DFT results

| Crystal | Case | Functional | Remark | cut-off frequency below which phonon modes account for 50% of the lattice heat conduction [THz] | Phonon mean free path ℓ at which the normalised accumulated κ is 50% [nm] |
|---|---|---|---|---|---|
| cubic BAs | substitutional ruthenium on the boron site, charge state +1, free-carrier scattering neglected, defect concentration 1 × 10²⁰ cm⁻³, T = 300 K, RTA | r2SCAN + T-matrix and Boltzmann transport | this method missed its lab check on dopants that give free carriers | 4.4 | 200 |